DFT results

| Compound | Symmetry | System | Method | Remark | Result |
|---|---|---|---|---|---|
| potassium tetrafluoroaluminate (KAlF$_{4}$) | #127 | - | PBEsol | - | heat of formation -3.38 eV atom⁻¹ |
| rhombohedral BiAlO$_{3}$ | - | tin atom occupying a bismuth lattice site, 1 in 8 | LDA | doubtful: it includes the strain energy of another functional's geometry | substitution energy E$_{sub}$ 0.47 eV |
| In$_{2}$GaAlO$_{6}$ | #146 | - | r2SCANh | doubtful: it includes the strain energy of another functional's geometry | alloy formation enthalpy from the R3 parent compounds In$_{3}$AlO$_{6}$ and Ga$_{3}$AlO$_{6}$ 8.537 meV atom⁻¹ |
| In$_{2}$BrI | #38 | (110) surface, 9.8 Å film | PET-OMat-S (machine-learned potential) | - | E$_{surf}$ 0.06 J/m2 |